non-crystalline Ga-Zn oxide of metal composition Ga:Zn = 1:2, O atom (bonded to 2 Ga and 2 Zn; 2.80 Å from the defect) at interstitial H (charge -1; as H on metal; nearest metals Zn at 1.7 Å, Ga at 1.7 Å, Zn at 2.7 Å, Zn at 3.0 Å and Zn at 3.1 Å); r2SCAN (remark: not checked against measurements; a learned potential made the glass; usually not the lowest form at this charge; without the cell's charged background, about 0.2 eV higher per unit of positive charge; with the core hole its sign may differ); O 1s binding energy shift without final-state effects, relative to the O average in the defect-free film: 0.44 eV; initial-state chemical shift of the O 1s XPS binding energy from the same atom's defect-free value: 0.37 eV